Calculated properties

NaGaNpO5 (space group C2/c, no. 15) | r2SCAN meta-GGA | nearest neighbours (Ga–O) 1.84 Å | nearest neighbours (Np–O) 2.03 Å | nearest neighbours (Na–O) 2.36 Å
C13H16F3NO (space group P-1, no. 2) | r²SCAN+rVV10 | formation energy -0.37 eV/atom
Li3Cr2PuSe6 (space group C2/m, no. 12) | r2SCAN meta-GGA | electron mass (along [101]) 0.83 m_e | electron mass (along b) 1.4 m_e | electron mass (at 2° from [10−1]) 2.6 m_e
BaCo2Si2O7 (space group C2/c, no. 15) | r²SCAN+U | energy above hull 0.0 meV/atom | density 4.41 g/cm³
CaZnSi3O8 (space group P-1) | r2SCAN meta-GGA | mean Bader basin volume (Ca) 12.5 Å³ | mean Bader basin volume (Zn) 11.3 Å³ | mean Bader basin volume (Si) 2.8 Å³ | mean Bader basin volume (O) 17.1 Å³
Hf2ZnC (space group R-3m, no. 166) | r2SCAN meta-GGA | interband ε2 (3 eV) 15 | interband ε2 (5 eV) 7.3
Cs3Tm3PaS8 (space group R-3m, no. 166) | r²SCAN+rVV10 | net moment without 4f moments 0.00 μB per formula unit
Ra4SrBr10 (space group I4/m, no. 87) | r²SCAN+rVV10 | volume 38.8 Å³/atom
Am(H2SO4)2(HSO4)2 (space group P-1, no. 2) | r²SCAN+rVV10 | energy above hull 73 meV/atom | cohesive energy 4.21 eV/atom | density 3.35 g/cm³ | formation energy with spin-orbit coupling -1.435 eV/atom
In5Sn2 (space group C2/m, no. 12) | r2SCAN meta-GGA | colour CIELAB (L*) 94 | colour CIELAB (a*) -1 | colour CIELAB (b*) -1 | colour CIELAB (C*) 1
BaSr3Pd (space group Pm-3m, no. 221) | r2SCAN meta-GGA | states at the Fermi level 0.58 per eV per atom
FeCm4OS6 (space group P63mc, no. 186) | r²SCAN shifted to the HSE06 gap | refractive index at long wavelengths 2.56 | electronic permittivity 6.56 | refractive index at 589 nm 2.71 | birefringence at long wavelengths 0.103 | birefringence at 589 nm 0.216 | onset of direct absorption at 1 per μm 2.64 eV
LiSeBr4 (space group P-1, no. 2) | r²SCAN+rVV10 shifted to the HSE06 gap | refractive index at long wavelengths 3.20 | electronic permittivity 10.2 | birefringence at long wavelengths 1.667 | birefringence at 589 nm 2.688 | onset of direct absorption at 1 per μm 1.12 eV | calculated onset above band gap 0.24 eV
KNaEuTaO5 (space group P4/nmm) | r²SCAN shifted to the HSE06 gap | refractive index at 589 nm (across c) 1.83 | refractive index at 589 nm (along c) 1.80
RuNb4S8 (space group P63/mmc, no. 194) | r2SCAN meta-GGA | permittivity at 633 nm (ε1) 11 | permittivity at 633 nm (ε2) 5.8
TaNi9In2 (space group P4/mmm, no. 123) | r2SCAN meta-GGA | net spin moment (with spin-orbit coupling) 0.68 μB per formula unit